DFT results

At the r2SCAN+rVV10 level, vanadium incorporated on the Ge sublattice in cristobalite-like germanium(IV) selenide (space group No. 122) shows a net atomic charge of V from Bader analysis, defect charge state +1 of 1.45 e, a net atomic charge of V from Bader analysis, defect charge state 0 of 1.41 e, a net atomic charge of V from Bader analysis, defect charge state -1 of 1.36 e and a net atomic charge of V from Bader analysis, defect charge state -3 of 1.35 e.
At the DFT (r2SCAN) level, vanadium incorporated on the Ge sublattice in GeSi₃ (space group No. 115) (an ordered alloy) (remark: may be far off, from a poor partition) shows a net atomic charge of V from Bader analysis, defect charge state 0 of 0.93 e and a net atomic charge of V from Bader analysis, defect charge state -1 of 0.94 e.